First-principles data

HSE06-D3(BJ)//r2SCAN+rVV10 predicts that the etch step Br2(g) → Br (held as an anion, near the surface but with no covalent bond to it) + Br (on a further Si and its neighbour Si), with the surface's Si-Si parted (the first reaction of Br2 near the Si-Si dimer bond of (*Si)2(*SiH)SiBr) on H-terminated Si(100)-(2×1) (one H per dimer atom) (1.18 nm² slab model) (remark: r2SCAN+rVV10 missed its lab check on barriers; another bond may react more easily) has an activation barrier (from the adsorbed state) of 0.47 eV, a transition-state energy (relative to the separated reactants) of 0.03 eV, a reverse barrier of 0.12 eV and an overall barrier (largest rise from any state to a later one) of 0.47 eV.
RPBE//r2SCAN+rVV10 gives the ligand transfer F* + AlCl(CH3)2 → CH3* + AlFCl(CH3), which hands CH3 to the added Al atom (originally bonded to 5 F; already with 1 CH3 in place of as many F) on defective α-AlF3(01-12) surface with one AlF3 added as an ad-unit (A = 1.92 nm² per surface cell) (remark: not checked against measurements) an adsorption energy before reaction (negative if bound) of -0.98 eV, a reaction energy (from the separated reactants to the separated products) of 0.10 eV, a reaction energy (from the separated reactants to the adsorbed products, before desorption) of -1.57 eV and a desorption energy of the gaseous product of 1.67 eV.